Calculated properties

[PBEsol] ordered Sn₀.₅Ge₀.₅S₀.₅Se₀.₅ [R3m, #160], neutral missing tin atom (v_Sn), pure-element reservoirs, 28-atom supercell (remark: doubtful: it relaxed to a cell whose proportions differ from the given one's by over 8%): formation energy E_f = 0.84 eV
[PBEsol] BaAl₄ [I4/mmm, #139], neutral missing barium atom (v_Ba), 45-atom supercell, Al-rich conditions (remark: doubtful): formation energy E_f = 1.99 eV
[SevenNet-0 (machine-learned potential)] Ga₂AlP₃ [I-4m2, #119], neutral missing aluminum atom (v_Al), pure-element reservoirs, 30-atom supercell: formation energy E_f = 3.41 eV
[r2SCAN] SnGeSi₁₀ [Cm, #8], neutral missing silicon atom (v_Si) (site 1 of 10), pure-element reservoirs, 36-atom supercell: formation energy E_f = 2.76 eV
[PW91] orthorhombic PbCl₂, neutral missing chlorine atom (v_Cl) (4-fold site), 24-atom supercell, Cl-rich conditions (remark: doubtful: it includes the strain energy of another functional's geometry): formation energy E_f = 2.88 eV
[SCAN] SbBN2 [P-3m1], neutral Sb vacancy, 32-atom cell, from the pure elements (remark: doubtful: it includes the strain energy of another functional's geometry): formation energy E_f = 1.20 eV
[LDA] zinc-blende ZnS [F-43m, #216], neutral missing sulfur atom (v_S), 32-atom supercell, Zn-rich conditions (remark: doubtful: it includes the strain energy of another functional's geometry): formation energy E_f = 2.50 eV
[PBE] ordered Ga₀.₂₅Al₀.₇₅Sb₀.₅As₀.₅ [Amm2, #38], neutral antimony on the aluminum site (Sb_Al) (site 2 of 2), pure-element reservoirs, 32-atom supercell (remark: doubtful: it includes the strain energy of another functional's geometry): formation energy E_f = 2.32 eV
[PBE] ordered AlAs₀.₂₅P₀.₇₅ [P-43m, #215], neutral missing aluminum atom (v_Al), pure-element reservoirs, 32-atom supercell: formation energy E_f = 4.80 eV
[r2SCAN] Si7Ge [P-43m], neutral Ge-on-Si antisite (next to 1 Ge and 3 Si), 32-atom cell, Ge-rich: formation energy E_f = 0.04 eV
[PET-OMAD-S (machine-learned potential)] BeCd4Zn3Te8 [Pm], neutral Cd vacancy (site 4 of 4), 32-atom cell, from the pure elements: formation energy E_f = 1.93 eV
[PBE] ordered InSb₀.₇₅As₀.₂₅ [P-43m, #215], neutral missing arsenic atom (v_As), pure-element reservoirs, 32-atom supercell (remark: doubtful: it includes the strain energy of another functional's geometry): formation energy E_f = 2.18 eV